Calculated properties

Task: estimate the ωB97X-D3(BJ) result for the transition state of the gas-phase ligand exchange RhCl(CO)2 + GeH4 → RhH(CO)2 + GeH3Cl (singlet path, step 1 of 2).
Answer: imaginary frequency magnitude 33 cm-1, Rh···Ge separation in the additional bonding contact between the reactants 2.42 Å, MBO of the extra Rh–Ge bond between the two reactants 0.71 and q_Hirshfeld (first reactant fragment) -0.02 e

Q: What does LAK on r2SCAN geometries give for an In atom (bonded to 5 O; to 6 O without the defect; 3.96 Å from the defect) at an O vacancy with one H 4.0 Å away (charge -1; as H on metal; the missing O was bonded to 2 In and 1 Ga; the metals nearest to the vacant site are Zn at 1.7 Å, In at 2.0 Å, In at 2.5 Å, Zn at 3.0 Å and Ga at 3.5 Å) in amorphous InGaZnO4 (cooled at 270 K/ps) (remark: such values missed their lab check, which had only other elements; a learned potential made the glass; it may ionize in a larger cell; metals trap two of the electrons, and in HSE06 such forms are almost never as stable as charge +1)?
A: The ¹¹⁵In NQCC (C_Q) is -111 MHz.

Task: estimate the PBEsol on r2SCAN geometries result for interstitial V in amorphous Ru50Ti50 (relaxed from the largest voids, mean over sites) (remark: not checked against measurements; a learned potential made the glass).
Answer: incorporation energy with respect to bulk V 0.13 eV

Task: estimate the HSE result for Eu-doped polar orthorhombic HfO2 (Pca2₁) with Eu on 18.8% of cation sites and charge-compensating vacancies on 4.69% of O sites (stress-free, one quasi-random Hf26Eu6O61 cell) (remark: the polar phase is strongly distorted; a more distorted form of the stress-free polar phase is lower).
Answer: εr^S (static, mean) 25.5, static dielectric constant for E ∥ a (long axis), clamped cell 22.9, static dielectric tensor component ε22 at constant strain 23.5 and ε33^S (static, polar axis c) 30.0

Task: estimate the r²SCAN result for Zn_Nb in a-NbN (mean over sites) (remark: not checked against measurements; a learned potential made the glass; only 1 site gave a value; sites were chosen for an easy hop of the host's atom).
Answer: impurity–vacancy binding energy with a neighboring V_Nb (positive values mean attraction) 0.10 eV, migration barrier into a neighboring Nb vacancy 0.14 eV and ΔQ relative to Nb self-diffusion (ΔEm − Eb, vacancy mechanism, Eb > 0 for attraction) -1.96 eV

Q: What does HSE06 ΔSCF on r2SCAN+rVV10 geometries give for a Zn atom (in C2H5Zn; bonded to C, and to 2 O of the surface) of the adsorbed product of the step O-H* + ZnEt2 → O-ZnEt* + C2H6 on hydroxylated rutile SnO2(110) with 4.7 terminal and 4.7 bridging OH per nm² (coverage 0.78 per nm²) (remark: not checked against measurements; the product may have lower forms)?
A: The Zn 2p3/2 core-level binding-energy shift relative to Zn with 2 C neighbours in gaseous DEZ is -1.12 eV.

Q: What does r2SCAN+rVV10 give for polar orthorhombic (Pca21) Hf0.5Zr0.5O2 with Al on 12.5% of the cation sites and Mo on 6.25% of the cation sites (stress-free, one quasi-random Hf13Zr13Al4Mo2O64 cell)?
A: The average effective coordination number of Mo is 4.7, the average bond length of Mo is 1.859 Å, the average effective coordination number of O is 2.9 and the average bond length of O is 2.064 Å.

Q: What does ωB97M-V/SMD//B3LYP-D4 with no outer waters give for the aqueous conversion of [TiF2(OH)3(H2O)]²⁻ (octahedral, doublet) to [TiF2(OH)3]²⁻ (trigonal bipyramidal, doublet) (balanced by liquid water) (remark: not checked against measurements)?
A: The standard-state Gibbs free energy change (25 °C) is -15.7 kJ/mol.

Task: estimate the HSE06 on r2SCAN+rVV10 geometries result for Te-substituted 2H-WS2 (P63/mmc, 2.08% of S replaced, N_Te = 7.7×10²⁰ cm⁻³) (bulk layered crystal, periodic array of neutral dopants, at the undoped r2SCAN+rVV10 lattice, no spin-orbit coupling) (remark: not checked against measurements).
Answer: no. of free carriers per dopant (host conduction or valence band) 0.00, calculated undoped band-gap energy Eg0 1.576 eV and calculated doped-supercell band gap (filled to empty bands, sampled k-points) 1.495 eV

Q: What does r²SCAN give for an H atom (neighbours Zn at 1.69 Å (which has 3 O), In at 1.96 Å (5 O); nearest O at 2.78 and 2.80 Å) at an O vacancy holding one H (charge +1; as H on metal; the missing O was bonded to 1 In, 1 Ga and 1 Zn; nearest metals Zn at 1.9 Å, In at 2.2 Å, In at 3.0 Å, Zn at 3.1 Å and Zn at 3.1 Å) in amorphous In-Ga-Zn oxide (In:Ga:Zn = 2:1:3) (remark: such values missed their lab check, which had only other elements; a learned potential made the glass; includes a lasting rearrangement of the glass; the sign means little, as η is near 1)?
A: The ²H quadrupole coupling C_Q (eQV_zz/h) is 0.033 MHz and the quadrupolar asymmetry is 0.98.

Q: What does rev-vdW-DF2 on r2SCAN+rVV10 geometries give for the reaction Si-OH + CH3OH → Si-OCH3 + H2O of one molecule with one Si-OH bond in amorphous SiO2 with one OH group per six Si atoms (Si36O75H6 model) (at one 1.61 Å bond picked for a low transition state, with the attacked Si bonded to 4 O, and the leaving O to 1 H and 1 Si at an angle of 121° to the bond) (remark: not checked against measurements; the glass is a bond-switching model; includes a lasting rearrangement of the glass)?
A: The E(pre-reaction complex) − E(empty glass) − E(free molecule) is -0.49 eV.

Q: What does r2SCAN ΔSCF on r2SCAN+rVV10 geometries give for an O atom (in C2H6ClO3Si; bonded to O and C; accepting an H bond from O) of the adsorbed product of the step O-SiMe2Cl* + O3 → O-SiMeCl(OOOMe)* (earlier: SiMe2Cl2 binds at O-H and loses Cl as HCl) on silanol-terminated SiO2 (α-cristobalite, (101) face) with 4.9 single ≡Si–OH sites per nm² (coverage 0.61 per nm²) (remark: not checked against measurements; the product may have lower forms; less sure, as electrons probably drifted into a level that the hole pulls down)?
A: The O 1s core-electron binding energy shift (ΔCEBE) relative to O bound to O in an isolated O3 molecule is -1.74 eV and the final-state effect on the oxygen 1s core-level shift from oxygen bonded to another O atom in an isolated O3 molecule is -1.50 eV.

Task: estimate the harmonic transition-state theory on RPBE//rev-vdW-DF2 result for HCOOH(a) → COOH(a) + H(a) on Rh(211) precovered with 1.7 hexafluoroacetylacetonato ligands/nm² (1.78 nm² cell, hfac: hexafluoroacetylacetonate) (remark: the layer has a lower arrangement that the search missed; the search may have missed a lower arrangement of the layer; the saddle is mainly another motion than the bond's breaking).
Answer: log10 of the forward rate coefficient in s⁻¹ at 200 °C 6.6, log10 of the forward rate coefficient in s⁻¹ at 300 °C 7.7, log10 of the forward rate coefficient in s⁻¹ at 400 °C 8.5 and 300 °C reverse rate constant per site at unit coverages, log10(k/s⁻¹) 1.6

Q: What does r2SCAN+rVV10 give for the reaction PH3(g) → PH2* + H* (dissociative adsorption) at two bonded surface atoms (bare C and bare C) on otherwise H-terminated diamond (110) surface (1.07 nm² cell)?
A: The qB(reacting P, TS) is 0.99 e and the qB(reacting H, TS) is -0.04 e.

Q: What does r²SCAN give for a Pt interstitial defect in wurtzite zinc oxide (space group P6_3mc, #186) (in the lowest form on its migration path) (remark: a rival form or path lies close; the supercell may bias an open shell's anisotropy; not checked against measurements)?
A: The lowest eigenvalue of the elastic dipole tensor in charge state +1, with the Fermi level at the VBM (positive for lattice expansion) is 17.5 eV, the median eigenvalue of Pij for q = +1 and EF = Ev (positive = lattice expansion) is 18.7 eV and the largest principal elastic dipole component, q = +1, Fermi level referenced to and set at the VBM (positive sign for lattice dilation) is 26.1 eV.

Q: What does rev-vdW-DF2 give for CH2CH2OH on Ru(0001) with 3.1 Me-amd nm⁻² preadsorbed (1.59 nm² cell, Me-amd: N,N'-dimethylacetamidinate)?
A: The shortest adsorbate-to-substrate C–Ru bond distance is 2.15 Å, the longest C-H bond length in the adsorbate is 1.14 Å, the intra-adsorbate C–C bond length is 1.54 Å, the d_C–O of the adsorbed species is 1.42 Å and the d_O–H of the adsorbed species is 1.00 Å.